Simulation summary

[PBE] BiGaIn2Se6 (#146), applied [11-20]–[0001] shear of +1.8%: energy relative to the unstrained cell = 0.418 meV/atom, shear stress = 0.280 GPa
[PET-MAD-S 1.6 (machine-learned potential)] MgCdTe2 (P3m1), +1.5% biaxial strain in the (0001) plane, other dimensions held: energy relative to the unstrained cell = 4.038 meV/atom, mean in-plane stress, positive in tension = 1.222 GPa
[GFN1-xTB (tight binding)] N4Si2Zr (#160), +3.6% biaxial (0001) strain at constant perpendicular cell length (remark: doubtful: it relaxed to a cell whose proportions differ from the given one's by over 8%): energy relative to the unstrained cell = 33.30 meV/atom, mean in-plane stress, positive in tension = 13.48 GPa
[SevenNet-l3i5 (machine-learned potential)] MgZn2O3 (I-4m2), -2.4% biaxial strain in the (001) plane: energy relative to the unstrained cell = 4.683 meV/atom, mean in-plane stress, positive in tension = -2.603 GPa
[PBE+D3] ordered Mg0.5Zn0.5O (#123), -1.5% [100] uniaxial strain: energy relative to the unstrained cell = 1.790 meV/atom, uniaxial stress, positive in tension = -3.929 GPa
[r2SCAN+D4] Mg3SeTe2 (#156), +0.5% equibiaxial strain in (0001): energy relative to the unstrained cell = 0.335 meV/atom, mean in-plane stress, positive in tension = 0.375 GPa
[GFN1-xTB (tight binding)] TiMo3S8 (P-6m2), -2% biaxial strain in the (0001) plane (remark: doubtful: it relaxed to a cell whose proportions differ from the given one's by over 8%): energy relative to the unstrained cell = 8.427 meV/atom, mean in-plane stress, positive in tension = -3.990 GPa
[MACE-MPA-0 (machine-learned potential)] Ga3AlAsSb3 (P3m1), -2% biaxial strain in the (10-10) plane: energy relative to the unstrained cell = 7.442 meV/atom, mean in-plane stress, positive in tension = -2.144 GPa